Computed values

Q: What does MACE-MPA-0 (machine-learned potential) give for the (0001) face of hexagonal sodium phosphide (13.3 Å thin film)?
A: The surface formation energy is 0.35 J m-2.

Task: estimate the PET-OMat-S (machine-learned potential) result for the (010) face of orthorhombic PtNiSi2 (Pmc21) (5.8 Å thin film).
Answer: surface formation energy 1.83 J m-2

Task: estimate the DFT (PBE) result for the (010) face of orthorhombic Ca2PtZn (Amm2) (4.2 Å thin film).
Answer: surface formation energy 0.61 J m-2

Q: What does MACE-MPA-0 (machine-learned potential) give for the (11-20) face of hexagonal HfZrC2 (P-6m2) (5.0 Å thin film)?
A: The surface formation energy is 2.99 J m-2.

Task: estimate the WC result for the (11-20) surface of TaNbC2 (R-3m) (9.4 Å film) (remark: doubtful: it includes the strain energy of another functional's geometry).
Answer: surface formation energy 3.51 J m-2

Task: estimate the PW91 result for the (110) face of B2 rubidium bromide (17.3 Å thin film) (remark: doubtful: it includes the strain energy of another functional's geometry).
Answer: surface formation energy 0.13 J m-2

Task: estimate the r2SCAN meta-GGA result for the (001) face of cubic potassium fluoride (Fm-3m) (10.6 Å thin film) (remark: doubtful: it includes the strain energy of another functional's geometry).
Answer: surface formation energy 0.22 J m-2

Q: What does AM05 give for the (100) face of orthorhombic Mg5SSe3Te (Imm2) (6.4 Å thin film) (remark: doubtful: it includes the strain energy of another functional's geometry)?
A: The surface formation energy is 0.49 J m-2.

Task: estimate the rigid-ion Morse (force field) result for the (010) surface of CaSc2ZrO6 (P21/c) (5.1 Å film).
Answer: surface formation energy 1.22 J m-2

Measurements on InAs (F-43m) find a surface energy of 0.43 J/m² (single crystal, (110) face, indentation).
Task: estimate the DFT (PBE) result for the (001) face of rock-salt indium arsenide (8.6 Å thin film).
Answer: surface formation energy 0.33 J m-2

Q: What does optB86b-vdW give for the (010) face of orthorhombic platinum silicide (Pnma) (7.3 Å thin film) (remark: doubtful: it includes the strain energy of another functional's geometry)?
A: The surface formation energy is 1.73 J m-2.

Q: What does DFT (PBEsol) give for the (11-20) face of ilmenite-type sodium bismuthate (8.4 Å thin film)?
A: The surface formation energy is 0.93 J m-2.